We ran TASK on the (110) facet of Sr2MgSb2 (strontium magnesium antimonide) (Cmc21) (9.2 Å slab) and found that its calculated band-gap energy is 1.8 eV.
When the (110) facet of Fe2Pd8Sb (iron palladium antimonide) (C2/m) (7.6 Å slab) is calculated with HSE06, the calculated band-gap energy is 0.0 eV.
When MgCd4Se2Te3 (Cm) is calculated with HSE06, the calculated band-gap energy is 1.6 eV.
We ran HSE06 on a (010)-oriented film of Hf-Zr-In compound Hf2ZrIn3 (~13 Å thick ({110} of the parent tetragonal lattice)) and found that its calculated band-gap energy is 0.0 eV.
Experimentally, bulk WP (B31, Pnma) has a band gap of 0 eV (a metal, no gap). We ran HSE06 on the (110) surface of MnP-type WP (Pnma) (8.4 Å film) and found that its calculated band-gap energy is 0.0 eV.
When TiBrClI (P21/m) is calculated with HSE06+D3(BJ) (remark: doubtful: the cell's symmetry or starting geometry may have kept it from a lower structure), the calculated band-gap energy is 0.0 eV.
When the (010) surface of Cd2Hg2STe3 (Cm) (9.0 Å film) is calculated with HSE06, the calculated band-gap energy is 1.7 eV.
We ran HSE06 on the (10-11) facet of La-Pd-Sn compound La2Pd6Sn (P-3m1) (3.9 Å slab) and found that its calculated band-gap energy is 0.0 eV.
We ran HSE06 on the Mg-Mn-Au compound MgMnAu2 (Fm-3m) and found that its calculated band-gap energy is 0.0 eV.
We ran PBEsol on HgZn3Se4 (P3m1) and found that its calculated band-gap energy is 0.2 eV.
As measured, bulk Pd (phase not stated) has a band gap of 0 eV (a metal, no gap). We ran rVV10 on the (0001) facet of palladium (R-3m) (13.6 Å slab) and found that its calculated band-gap energy is 0.0 eV.
When the In-Sn compound In5Sn6 (C2/m) is calculated with HISS, the calculated band-gap energy is 0.0 eV.